Within r2SCAN, the (001) surface of BaGeO3 (P212121) (ending in O over Ba) is found to have an energy of occupied surface states above the valence band maximum of 0.37 eV and a half the trace of the surface stress tensor (tensile positive) of 0.5 N/m.

Within r2SCAN+U+rVV10, a (133) slab of cesium hexachlorotungstate(V) (#15) (terminated by 2 Cl (out of CsWCl6), with CsWCl4 (out of CsWCl6) and CsWCl6 beneath) is found to have an energy of occupied surface states above the valence band maximum of 0.14 eV and a half the trace of the surface stress tensor (tensile positive) of 0.0 N/m.

Within r2SCAN, a (311) slab of SrSn(PO4)2 (#15) (terminated by half a layer of O, with half a layer of O and O beneath) is found to have an energy of occupied surface states above the valence band maximum of 0.68 eV, an onset of empty surface states below the bulk CB edge of 0.36 eV and a half the trace of the surface stress tensor (tensile positive) of 1.4 N/m.

Within r2SCAN, a (001) slab of X2-erbium monosilicate (Er-terminated, with O, O, O, Er and 2 O beneath) (remark: 4f levels left out) is found to have an energy of occupied surface states above the valence band maximum of 0.20 eV, an onset of empty surface states below the bulk CB edge of 0.59 eV and a half the trace of the surface stress tensor (tensile positive) of 0.0 N/m.

A (01-12) slab of CuNiF6 (#148) (terminated by half a layer of F, with 2 F and CuNi beneath) was studied in r2SCAN+U, where its energy of occupied surface states above the valence band maximum equals 0.68 eV, its onset of empty surface states below the bulk CB edge equals 0.41 eV and its half the trace of the surface stress tensor (tensile positive) equals 0.3 N/m.

Within r2SCAN, a (010) slab of triclinic CaGe2O5 (O-terminated, with CaGeO beneath) is found to have an energy of occupied surface states above the valence band maximum of 1.53 eV and a half the trace of the surface stress tensor (tensile positive) of -1.9 N/m.

The (211) surface of Ni2W(CN)8 (I4/mcm) (ending in C over N, C and C) was studied in r2SCAN, where its energy of occupied surface states above the valence band maximum equals 0.20 eV, its onset of empty surface states below the bulk CB edge equals 0.83 eV and its half the trace of the surface stress tensor (tensile positive) equals 0.6 N/m.

The (010) surface of C2H7GdO8S (P-1) (ending in H (out of HO) over C (out of CH2O), H2O (out of CH2O), H, C, O (out of HO) and H) was studied in r2SCAN+rVV10, where its energy of occupied surface states above the valence band maximum equals 0.19 eV and its half the trace of the surface stress tensor (tensile positive) equals 0.5 N/m.

Within r2SCAN, a (100) slab of RbTaV2O8 (#62) (O-terminated, with 2 O beneath) is found to have an energy of occupied surface states above the valence band maximum of 1.02 eV and a half the trace of the surface stress tensor (tensile positive) of 0.2 N/m.

The (10-11) surface of Sr4NiO6 (R-3c) (ending in half a plane of Ni over O) was studied in r2SCAN+U, where its energy of occupied surface states above the valence band maximum equals 0.25 eV, its onset of empty surface states below the bulk CB edge equals 1.39 eV and its half the trace of the surface stress tensor (tensile positive) equals 0.0 N/m.

Within r2SCAN, a (001) slab of sodium tetrachloropalladate (#130) (PdCl4-terminated, with 4 Na beneath) is found to have an energy of occupied surface states above the valence band maximum of 0.19 eV and a half the trace of the surface stress tensor (tensile positive) of 0.1 N/m.

A (111) slab of yttrium dititanate (#12) (O-terminated, with O and Y beneath) was studied in r2SCAN, where its energy of occupied surface states above the valence band maximum equals 0.14 eV and its half the trace of the surface stress tensor (tensile positive) equals 0.0 N/m.

A (210) slab of lithium dihydrogen phosphite (#33) (LiH3O2-terminated, with O beneath) was studied in r2SCAN, where its energy of occupied surface states above the valence band maximum equals 0.31 eV and its half the trace of the surface stress tensor (tensile positive) equals -0.1 N/m.

Within r2SCAN, a (01-15) slab of palmierite-type strontium orthovanadate (O-terminated, with 2 O beneath) is found to have an energy of occupied surface states above the valence band maximum of 0.26 eV and a half the trace of the surface stress tensor (tensile positive) of 0.9 N/m.

Within r2SCAN, a (001) slab of CuNb13O33 (#12) (terminated by half a layer of NbO, with O beneath) is found to have an energy of occupied surface states above the valence band maximum of 0.48 eV, an onset of empty surface states below the bulk CB edge of 0.43 eV and a half the trace of the surface stress tensor (tensile positive) of 0.8 N/m.

The (230) surface of Cu2ZnSiS4 (Pmn21) (ending in half a plane of Cu2ZnSiS4 over Cu2ZnSiS4) was studied in r2SCAN, where its energy of occupied surface states above the valence band maximum equals 0.34 eV, its onset of empty surface states below the bulk CB edge equals 0.36 eV and its half the trace of the surface stress tensor (tensile positive) equals -0.1 N/m.

Within r2SCAN, a (110) slab of pyrite-type platinum diphosphide (#205) (P-terminated, with Pt2P2 beneath) is found to have an energy of occupied surface states above the valence band maximum of 0.32 eV, an onset of empty surface states below the bulk CB edge of 0.83 eV and a half the trace of the surface stress tensor (tensile positive) of 1.5 N/m.

A (10-11) slab of LaAgO2 (#194) (terminated by half a layer of La, with O beneath) was studied in r2SCAN, where its energy of occupied surface states above the valence band maximum equals 0.24 eV, its onset of empty surface states below the bulk CB edge equals 0.32 eV and its half the trace of the surface stress tensor (tensile positive) equals 0.0 N/m.

Within r2SCAN, a (10-1) slab of rubidium ozonide (#14) (O-terminated, with Rb beneath) is found to have an energy of occupied surface states above the valence band maximum of 0.13 eV and a half the trace of the surface stress tensor (tensile positive) of 0.1 N/m.

Within r2SCAN+rVV10, a (100) slab of beta-platinum(II) iodide (I-terminated, with Pt, I and I beneath) is found to have an energy of occupied surface states above the valence band maximum of 0.12 eV and a half the trace of the surface stress tensor (tensile positive) of 0.0 N/m.

Within r2SCAN+U, a (010) slab of triclinic nickel metavanadate (terminated by 3 O, with V beneath) is found to have an energy of occupied surface states above the valence band maximum of 0.11 eV and a half the trace of the surface stress tensor (tensile positive) of -0.4 N/m.

A (110) slab of β-ferrous sulfate (O-terminated, with O beneath) was studied in r2SCAN+U, where its energy of occupied surface states above the valence band maximum equals 0.13 eV, its onset of empty surface states below the bulk CB edge equals 0.45 eV and its half the trace of the surface stress tensor (tensile positive) equals 0.9 N/m.

The (210) surface of anglesite (PbSO4) (Pnma) (ending in O over O and PbSO2) was studied in r2SCAN, where its energy of occupied surface states above the valence band maximum equals 0.18 eV and its half the trace of the surface stress tensor (tensile positive) equals 0.8 N/m.

Within r2SCAN, a (112) slab of Hf7ZrO16 (#119) (terminated by half a layer of O, with half a layer of Hf, half a layer of O and 4 O beneath) is found to have an energy of occupied surface states above the valence band maximum of 0.42 eV and a half the trace of the surface stress tensor (tensile positive) of 1.7 N/m.

A (100) slab of KBaAsO4 (#62) (terminated by Ba (out of BaO), with O (out of BaO), K, O, 2 O, As, As, 2 O, O, K, BaO, BaO and K beneath) was studied in r2SCAN, where its energy of occupied surface states above the valence band maximum equals 0.28 eV and its half the trace of the surface stress tensor (tensile positive) equals -0.1 N/m.

Within r2SCAN, the (001) surface of SrLuCuSe3 (Cmcm) (ending in half a plane of SrCuSe over Se) is found to have an energy of occupied surface states above the valence band maximum of 0.41 eV and a half the trace of the surface stress tensor (tensile positive) of 0.0 N/m.

Within r2SCAN, a (100) slab of magnesium metaphosphate (#15) (terminated by 2 O, with P and O beneath) is found to have an energy of occupied surface states above the valence band maximum of 2.44 eV and a half the trace of the surface stress tensor (tensile positive) of -0.3 N/m.

A (103) slab of CaB2C2 (#140) (BC-terminated, with Ca beneath) was studied in r2SCAN, where its energy of occupied surface states above the valence band maximum equals 0.16 eV and its half the trace of the surface stress tensor (tensile positive) equals 1.0 N/m.

Within r2SCAN, the (121) surface of Mg2GeS4 (Pnma) (ending in S over 2 S) is found to have an energy of occupied surface states above the valence band maximum of 0.51 eV and a half the trace of the surface stress tensor (tensile positive) of 0.6 N/m.

A (010) slab of Ca2CrVO7 (#8) (Ca-terminated, with 2 O beneath) was studied in r2SCAN+U, where its energy of occupied surface states above the valence band maximum equals 0.25 eV and its half the trace of the surface stress tensor (tensile positive) equals 0.2 N/m.

A (001) slab of alpha-iron tetraphosphide (#14) (terminated by half a layer of P, with P, 2 P and Fe beneath) was studied in r2SCAN, where its energy of occupied surface states above the valence band maximum equals 0.18 eV, its onset of empty surface states below the bulk CB edge equals 0.83 eV and its half the trace of the surface stress tensor (tensile positive) equals 1.7 N/m.

Within r2SCAN+rVV10, a (10-10) slab of Ba4Ge3S9Cl2 (#173) (terminated by S (out of BaS), with half a layer of Cl, Ba (out of BaS) and S beneath) is found to have an energy of occupied surface states above the valence band maximum of 0.63 eV and a half the trace of the surface stress tensor (tensile positive) of 0.3 N/m.